DFT results

v2-sregTM gives a (001) film of HfAg (approximately 13 Å thick, with Ti on the outermost Hf sites) a total magnetic moment per atom of 0.37 Bohr magnetons per atom.